DFT results

compound & space group & system & functional & remark & defect formation energy [eV] \\
\hline
MgZr3N & Pmmm & neutral O interstitial, 30-atom cell, from the pure elements & r²SCAN & - & -5.07 \\
alpha-cesium tetraiodocadmate & P2$_{1}$/m & point defect V$_{\mathrm{I}}$ (q = 0) (4-fold site), 28-atom supercell, referenced to the pure elements & PBEsol & - & 2.68 \\
Zr$_{2}$NiS$_{4}$ & Cm & point defect V$_{\mathrm{Zr}}$ (q = 0) (7-fold site), 35-atom supercell, referenced to the pure elements & r²SCAN & - & 5.92 \\
ordered W$_{0.6875}$Mo$_{0.3125}$ & Pm & point defect V$_{\mathrm{W}}$ (q = 0) (site 1 of 8), 32-atom simulation cell, W-rich chemical potentials & HSE06 & doubtful: it includes the strain energy of another functional's geometry & 4.08 \\
Li$_{2}$CuRhO$_{4}$ & P2/m & point defect Li$_{\mathrm{Rh}}$ (q = 0), 32-atom supercell, referenced to the pure elements & SevenNet-0 (machine-learned potential) & - & -1.04 \\
Ca$_{2}$MnPd$_{9}$ & P4/mmm & point defect Ca$_{\mathrm{Pd}}$ (q = 0) (site 2 of 4), 24-atom supercell, referenced to the pure elements & LDA & doubtful: it includes the strain energy of another functional's geometry & -1.14 \\
ordered Ba$_{0.5}$Sr$_{0.5}$Al$_{2}$O$_{4}$ & Imm2 & point defect Li$_{\mathrm{i}}$ (q = 0), 28-atom supercell, referenced to the pure elements & r2SCAN+D4 & doubtful: it includes the strain energy of another functional's geometry & 1.74 \\
Sr$_{2}$YAgSe$_{4}$ & P2/m & point defect V$_{\mathrm{Y}}$ (q = 0), 32-atom supercell, referenced to the pure elements & MACE-MPA-0 (machine-learned potential) & - & 5.94 \\